First-principles data

We ran DD-PBE0 on low-density a-InGaZnO₄ (4.75 g/cm³) with interstitial H (remark: a learned potential made the glass; not checked against measurements; in r2SCAN it would probably ionise first at some sites; a larger cell would probably lower r2SCAN's barrier at some sites) and found that its standard deviation over sites of the lowest single-hop barrier (charge -1, from H on metal to a hydroxyl) is 0.45 eV.

When an O atom (in C2H5Cl2HfO2; bonded to H, C and Hf) of the adsorbed product of the step O-HfCl3* + glycol → O-HfCl2(OCH2CH2OH)* + HCl (earlier: HfCl4 binds at O-H and loses Cl as HCl) on α-cristobalite SiO2(101) with 4.9 single silanols per nm² (coverage 0.61 per nm²) is calculated with r2SCAN ΔSCF on r2SCAN+rVV10 geometries (remark: its lab check passed, but had no case like this; the product may have lower forms), the core-level O 1s binding energy (from the vacuum level of the adsorbate-free surface, calibrated to one measured line) is 540.26 eV, the core-level O 1s binding-energy shift (relative to the substrate's own line) is 2.29 eV, the initial-state part of the O 1s shift (relative to the substrate's own line) is 1.86 eV and the final-state (screening) part of the O 1s shift (relative to the substrate's own line) is 0.43 eV.

When a surface Ru atom (bonded to 6 Al and 4 Ru, and to O and C of the adsorbate; 0.1 Å above the adsorbate-free surface's top heavy atom; one of 2 alike) beside reacted Mo(CO)6 (split into C5MoO5 (on Al and Ru) and CO (on Al and Ru)) on bare RuAl(110) (coverage 1.00 per nm²) is calculated with RPBE ΔSCF on r2SCAN+rVV10 geometries (remark: its lab check passed, but had no case like this; other products may be lower), the core-level Ru 3d5/2 binding-energy shift (relative to the substrate's own line) is 0.21 eV.

When gaseous WCp(CO)⁺ (triplet, cation of: carbonyl(cyclopentadienyl)tungsten) is calculated with ωB97X-D3(BJ), the Hirshfeld charge on the W atom is 0.59 e, the Hirshfeld charge on the cyclopentadienyl ligand is 0.34 e, the Hirshfeld charge on the carbonyl ligand is 0.06 e, the Hirshfeld spin population on the W atom is 1.66, the Hirshfeld spin population on the cyclopentadienyl ligand is 0.18 and the Hirshfeld spin population on the carbonyl ligand is 0.15.

We ran DFT (PBEsol) on the fcc Rh(111)/CsCl-type NiAl(110) interface (bottom-to-top order, commensurate at 13:7 surface unit cells, ≤0.8% strain, close-packed directions aligned) (remark: the same calculation in r2SCAN missed its lab check; an idealized interface) and found that its work of adhesion (between the lower Rh and the upper NiAl) is 4.35 J/m².

We ran r2SCAN+rVV10 on polar orthorhombic (Pca21) Hf0.5Zr0.5O2 with Y on 12.5% of the cation sites, Ce on 6.25% of the cation sites and compensating vacancies on 3.12% of the O sites (stress-free, one quasi-random Hf13Zr13Y4Ce2O62 cell) (remark: the polar phase is strongly distorted; a more distorted form of the stress-free polar phase is lower) and found that its mean Bader charge of Y is 2.26 e, its mean Bader charge of Hf is 2.73 e, its mean Bader charge of Zr is 2.68 e, its mean Bader charge of Ce is 2.41 e and its mean Bader charge of O is -1.36 e.

When the surface reaction NiCl₂_ads + Si_ads → NiCl_ads + SiCl_ads on Si-terminated NiSi₂(111) is calculated with harmonic transition-state theory on RPBE//rev-vdW-DF2 (remark: the path may rise further; the barrier may be too low, as DFT didn't follow the whole path; a lower minimum lies just before the saddle; only an estimate, as no saddle converged), the log10 of the forward rate constant in s⁻¹ (200 °C, per site at unit coverages) is 10.6, the log10 of the forward rate constant in s⁻¹ (300 °C, per site at unit coverages) is 10.9 and the log10 of the forward rate constant in s⁻¹ (400 °C, per site at unit coverages) is 11.1.

When Sb cluster with 2 atoms on H-covered Si(111), at one H per top Si atom (most stable cluster geometry obtained, surface reaction not included) is calculated with rev-vdW-DF2 (remark: the same calculation in r2SCAN+rVV10 missed its lab check; rests on an intact structure that is metastable against reacting with the surface; a cluster changed between flat and heaped in this method), the binding energy per atom against isolated adatoms (positive if bound) is 1.59 eV, the energy to detach one atom as an isolated adatom is 3.18 eV and the binding energy per atom against free atoms (positive if bound) is 1.78 eV.

When acetic acid adsorbed on Si0.5Ge0.5(100)-(2×1), with one H on each dimer atom (coverage 0.82 per nm², reacted: C2H5O2 (with H from the surface, on Si)) is calculated with HSE06-D3//r2SCAN+rVV10 (remark: not checked against measurements; one random arrangement of the alloy; other products may be lower), the reactive adsorption energy from the gas (negative if exothermic) is -1.13 eV.

When a Ga atom (bonded to 4 O; 3.19 Å from the defect) at an O vacancy holding one H (charge +1; as H on metal; the missing O was bonded to 2 Ga and 2 Zn; nearest metals Zn at 1.6 Å, Zn at 1.9 Å, Ga at 3.1 Å, Zn at 3.1 Å and Ga at 3.2 Å) in a-Ga-Zn-O (cation ratio Ga:Zn = 1:1) is calculated with HSE06 on r2SCAN geometries (remark: such values missed their lab check; a learned potential made the glass; includes a lasting rearrangement of the glass), the quadrupole coupling C_Q of ⁷¹Ga is 21.3 MHz.

When the reaction of H₃PO₄ with SiF₃–OSi(OH)₃ (model compound for SiO₂) that cleaves the Si–O linkage in aqueous solution (with 3 extra explicit water molecules and 1 M etchant, via an associative route other than the lowest route identified) is calculated with ωB97M-V/SMD//B3LYP-D4 (remark: this method missed its lab check), the Gibbs energy barrier at 25 °C (largest rise from the reactants or any minimum reached first) is 63.7 kJ/mol.

When the hydrolytic scission of the Si–N linkage of Si(NH₂)₂(OH)-NHSiH₃, a molecular model of silicon nitride, facilitated by F⁻ in aqueous medium (associative pathway, 3 additional explicit waters, etchant concentration 1 mol/L) is calculated with PBE0-D3(BJ)/SMD//B3LYP-D4 (remark: this method missed its lab check; ωB97M-V's Si-N barriers are far below those from measured etch rates), the Gibbs energy barrier at 25 °C (largest rise from the reactants or any minimum reached first) is 76.3 kJ/mol and the log10 of the Eyring rate per bond in s⁻¹ (25 °C, 1 mol/L of etchant) is -0.6.

We ran r2SCAN+rVV10 on structurally rearranged OH-functionalized amorphous Al₂O₃ that has adsorbed 7.2 HCl molecules per square nanometer (1.11 nm² surface cell) (remark: a rebuilt layer, which a real surface needn't reach; from a provisional projection; one patch of a glass that a learned potential made) and found that its mean ICOHP of the intact back bonds to O before the modification (surface Al bonded to 1 Cl of the added atoms) is -6.05 eV and its mean ICOHP of the intact back bonds to O after the modification (surface Al bonded to 1 Cl of the added atoms) is -5.41 eV.

We ran scalar-relativistic r2SCAN on an isolated pair of neutral He and Y atoms (lowest electronic state found, spin-unrestricted) and found that its expectation value of S² (0.07 Å apart) is 8.75, its expectation value of S² (0.1 Å apart) is 8.75, its expectation value of S² (0.125 Å apart) is 8.75, its expectation value of S² (0.15 Å apart) is 3.76, its expectation value of S² (0.2 Å apart) is 8.75 and its expectation value of S² (0.25 Å apart) is 8.75.

We ran ωB97M-V//r2SCAN+rVV10 on bare m-WO₃(001) with adsorbed HfCl₄ (molecular adsorption, coverage 0.92 nm⁻²) (remark: not checked against measurements) and found that its adsorption energy (negative if bound) is -1.53 eV.

We ran HSE06 ΔSCF on r2SCAN geometries on Nᵢ-Cᵢ in 4H-silicon carbide (4H polytype, charge -1, on the C site with 4 Si at 1.89 Å, atom: Si with 1 N at 1.71 Å and 3 C at 1.72 to 1.83 Å, 1.7 Å from the defect) (remark: such values missed their lab check; the frozen core may make Si's shifts 10 to 20% too large) and found that its core-level Si 2p binding-energy shift (relative to the same site in the perfect crystal) is -1.27 eV and its core-level Si 2p binding-energy shift (relative to the mean over Si's sites in the perfect crystal) is -1.25 eV.